Calculated properties

r2SCAN predicts that tetragonal Nb2O3 in P4/mmm, no. 123 has a bulk modulus K of 198 GPa. r2SCAN predicts that Sr5V3O13 in P63/m has a mean atomic volume of 15.5 Å^3/atom. r2SCAN predicts that the monoclinic AuAgPt4 (1 0 3) surface in Cm, no. 8 has a surface energy γ of 1.35 J/m^2. PBEsol gives hexagonal Nb3K2Se6 in P6_3/mcm, no. 193 a bulk modulus K of 50 GPa. r2SCAN gives tetragonal V2Ac2LaN6 in I4/mmm, no. 139 a magnetic moment of 0.00 Bohr magnetons per atom. HSE06 gives triclinic Nb6Sc5ZnO24 in P-1, no. 2 a calculated Eg of 2.06 eV. r2SCAN predicts that tetragonal CuCaF4 in I4/mcm, no. 140 has a formation energy per atom of -3.06 eV/atom. r2SCAN gives orthorhombic PdNi3La2Sb4 in Pccm, no. 49 a mean atomic volume of 20.8 Å^3/atom.